Calculated properties

We ran GGA-PBEsol on MnFe2Pd3Ni6 (Pm) (+1.5% uniaxial strain along [001]) and found that its lattice constant a is 5.147 Å, its lattice constant b is 3.590 Å, its lattice constant c is 8.217 Å, its density is 9.695 g/cm³, its mean distance to the nearest neighbour is 2.499 Å and its shortest distance from Pd to its first shell of neighbours is 2.501 Å. We ran PBE+D3(BJ) on monoclinic GaNbSe<sub>4</sub> (P2/m, monoclinic) (+1.6% biaxial strain in the (100) plane) and found that its lattice constant a is 5.704 Å, its lattice constant b is 3.562 Å, its lattice constant c is 6.618 Å, its density is 5.916 g/cm³, its mean distance to the nearest neighbour is 2.565 Å and its shortest distance from Ga to its first shell of neighbours is 2.544 Å. When orthorhombic RuNbO<sub>4</sub> (Cmmm, orthorhombic) (-0.8% uniaxial strain along [100]) is calculated with GGA-PBE, the lattice constant a is 6.644 Å, the lattice constant b is 6.727 Å, the lattice constant c is 3.065 Å, the density is 6.255 g/cm³, the mean distance to the nearest neighbour is 2.010 Å and the shortest distance from O to its first shell of neighbours is 1.999 Å. When anti-CdCl2-type Cs<sub>2</sub>O (-1% biaxial strain in the (0001) plane) is calculated with GGA-PBEsol, the lattice constant a is 4.084 Å, the lattice constant c is 20.89 Å, the density is 4.653 g/cm³, the mean distance to the nearest neighbour is 2.810 Å, the shortest distance from O to its first shell of neighbours is 2.810 Å and the longest distance from O to its first shell of neighbours is 2.810 Å. When unstrained Cs2O (CdCl2 type, R-3m) is measured, the density is 4.69 g/cm³ (pycnometric). When unstrained Cs2O (anti-CdCl2 type, R-3m) is measured, a = 4.269 Å. When TiFe5O8 (R-3m) is calculated with PBE+U, the lattice constant a is 6.035 Å and the lattice constant c is 14.99 Å. We ran GGA-PBEsol on tetragonal HfZrC<sub>2</sub>O<sub>8</sub> (I-4m2, tetragonal) (at 1.5 GPa) and found that its lattice constant a is 6.367 Å, its lattice constant c is 5.433 Å, its density is 6.359 g/cm³ and its mean distance to the nearest neighbour is 1.520 Å. We ran GGA-PBEsol on WSiC2 (P3m1) (-3.6% biaxial strain in the (0001) plane) and found that its lattice constant a is 2.977 Å, its lattice constant c is 5.693 Å, its density is 8.970 g/cm³, its mean distance to the nearest neighbour is 1.900 Å, its shortest distance from Si to its first shell of neighbours is 1.828 Å and its longest distance from Si to its first shell of neighbours is 1.924 Å. When β-Zn2V2O7 (C2/m) (at 3 GPa) is calculated with GGA-PBE, the lattice constant a is 6.561 Å, the lattice constant b is 8.509 Å, the lattice constant c is 5.007 Å, the density is 4.235 g/cm³ and the mean distance to the nearest neighbour is 1.774 Å. When rhombohedral Sb<sub>2</sub>S<sub>3</sub> (R-3m, rhombohedral) (+2.4% biaxial strain in the (0001) plane) is calculated with PBE+D3(BJ), the lattice constant a is 3.972 Å, the lattice constant c is 26.49 Å, the density is 4.676 g/cm³, the mean distance to the nearest neighbour is 2.726 Å, the shortest distance from Sb to its first shell of neighbours is 2.685 Å and the longest distance from Sb to its first shell of neighbours is 2.888 Å. Measurements on unstrained Sb2S3 (stibnite, Pnma) find a density of 4.63 g/cm³ (specific gravity of mineral). We ran GGA-PBEsol on AuSn2 (I4/mmm) (-2.4% biaxial strain in the (001) plane) and found that its lattice constant a is 3.185 Å, its lattice constant c is 13.29 Å, its density is 10.70 g/cm³, its mean distance to the nearest neighbour is 2.984 Å, its shortest distance from Au to its first shell of neighbours is 2.984 Å and its longest distance from Au to its first shell of neighbours is 3.185 Å. In the lab, unstrained AuSn2 (Pbca) shows a density of 10.168 g/cm³ (296.9 K, specific gravity of alloy at this composition). We ran GGA-PBEsol on trigonal Ge<sub>5</sub>Si (P3m1, trigonal) and found that its lattice constant a is 3.991 Å, its lattice constant c is 9.761 Å, its density is 4.826 g/cm³, its mean distance to the nearest neighbour is 2.431 Å, its shortest distance from Si to its first shell of neighbours is 2.405 Å and its longest distance from Si to its first shell of neighbours is 2.430 Å. When In4GaP5 (Imm2) (-1.2% uniaxial strain along [001]) is calculated with r²SCAN, the lattice constant a is 4.123 Å, the lattice constant b is 20.65 Å, the lattice constant c is 5.745 Å, the density is 4.643 g/cm³, the mean distance to the nearest neighbour is 2.476 Å and the shortest distance from P to its first shell of neighbours is 2.367 Å. When trigonal NbAlN<sub>2</sub> (P-3m1, trigonal) (-2.4% biaxial strain in the (0001) plane) is calculated with GGA-PBE, the lattice constant a is 2.837 Å, the lattice constant c is 5.393 Å, the density is 6.532 g/cm³, the mean distance to the nearest neighbour is 2.071 Å, the shortest distance from N to its first shell of neighbours is 2.017 Å and the longest distance from N to its first shell of neighbours is 2.235 Å. We ran GGA-PBE on cubic TbN (Fm-3m, cubic) and found that its lattice constant a is 4.908 Å, its density is 9.714 g/cm³, its mean distance to the nearest neighbour is 2.454 Å, its shortest distance from Tb to its first shell of neighbours is 2.454 Å and its longest distance from Tb to its first shell of neighbours is 2.454 Å. In experiments on TbN (Fm-3m), a = 4.933 Å (NaCl type) and the density is 9.567 g/cm³ (NaCl type). We ran GGA-PBEsol on rhombohedral CuGaOSe (R3m, rhombohedral) (at 6 GPa) and found that its lattice constant a is 3.473 Å, its lattice constant c is 17.43 Å, its density is 6.245 g/cm³, its mean distance to the nearest neighbour is 2.088 Å, its shortest distance from Cu to its first shell of neighbours is 2.026 Å and its longest distance from Cu to its first shell of neighbours is 2.267 Å. When GaVC₂ (P3m1, trigonal) (+1.2% biaxial strain in the (0001) plane) is calculated with GGA-PBEsol, the lattice constant a is 3.434 Å, the density is 5.058 g/cm³, the mean distance to the nearest neighbour is 1.960 Å, the longest distance from Ga to its first shell of neighbours is 2.123 Å and the strain normal to the (0001) plane is -1.642 %.